{"compound": "beta-SrCN2", "space_group": "R-3m", "system": "(10-10) surface, 5.7 Å film", "method": "r2SCAN meta-GGA", "surface energy σ [J/m2]": 1.10}
{"compound": "Pt", "space_group": "P6_3/mmc, #194", "system": "(0001)-oriented surface, 11.5 Å thick", "method": "PET-MAD-S 1.6 (machine-learned potential)", "surface energy σ [J/m2]": 1.46, "measured": "Pt (Fm-3m): mean surface energy = 2.28 J/m² (polycrystal)"}
{"compound": "CoAg", "space_group": "P-3m1", "system": "(10-10) surface, 9.3 Å film", "method": "EAM (force field)", "surface energy σ [J/m2]": 1.00}
{"compound": "In3Te", "space_group": "Pnma", "system": "(001) surface, 9.7 Å film", "method": "WC", "remark": "doubtful: it includes the strain energy of another functional's geometry", "surface energy σ [J/m2]": 0.32}
{"compound": "ZrSb", "space_group": "Cmcm", "system": "(010) surface, 10.4 Å film", "method": "PET-OMat-S (machine-learned potential)", "surface energy σ [J/m2]": 0.78}
{"compound": "Zr3Ru2Si4 (zirconium ruthenium silicide)", "space_group": "C2/m, #12", "system": "(010)-oriented surface, 8.0 Å thick", "method": "HSE12", "remark": "doubtful: it includes the strain energy of another functional's geometry", "surface energy σ [J/m2]": 2.29}
{"compound": "intermetallic Zr5In3", "space_group": "Fmmm, #69", "system": "(110)-oriented surface, 7.6 Å thick", "method": "HSE06 hybrid DFT", "remark": "doubtful: it includes the strain energy of another functional's geometry", "surface energy σ [J/m2]": 1.46}
{"compound": "intermetallic Ti2Nb5Mo", "space_group": "I4/mmm, #139", "system": "(100)-oriented surface, 4.6 Å thick", "method": "r2SCAN meta-GGA", "surface energy σ [J/m2]": 2.16}
{"compound": "intermetallic MoRhCo2", "space_group": "P3m1, #156", "system": "(11-20)-oriented surface, 4.0 Å thick", "method": "r2SCAN meta-GGA", "surface energy σ [J/m2]": 2.40}
{"compound": "MgLa2MnO6 (magnesium lanthanum manganese oxide)", "space_group": "R-3, #148", "system": "(11-20)-oriented surface, 5.5 Å thick", "method": "SevenNet-l3i5 (machine-learned potential)", "surface energy σ [J/m2]": 0.90}
{"compound": "intermetallic Sc5Ag4Al", "space_group": "P4/mmm, #123", "system": "(110)-oriented surface, 9.6 Å thick", "method": "HSE12", "remark": "doubtful: it includes the strain energy of another functional's geometry", "surface energy σ [J/m2]": 1.31}
{"compound": "intermetallic Ti3VCo4", "space_group": "P4/mmm, #123", "system": "(110)-oriented surface, 4.1 Å thick", "method": "r2SCAN meta-GGA", "remark": "doubtful", "surface energy σ [J/m2]": 2.30}